As1 Cl5 Cs2 (space group I4mm) | r²SCAN+rVV10 | formation enthalpy: -1.66 eV per atom
Mg3PuN4 (space group P2/c) | r2SCAN | formation enthalpy: -1.04 eV per atom
Cs3 Ga1 O3 (space group C2/m) | r2SCAN | formation enthalpy: -1.70 eV per atom
Cu5 S4 (space group I-42m) | r²SCAN+rVV10 | formation enthalpy: -0.27 eV per atom